First-principles data

Task: estimate the GGA-PBEsol result for NbMoN2 (space group #58) (remark: doubtful: it includes the strain energy of another functional's geometry).
Answer: total energy with respect to the P-3m1 configuration with 25% unlike-atom pairs -16.74 meV/atom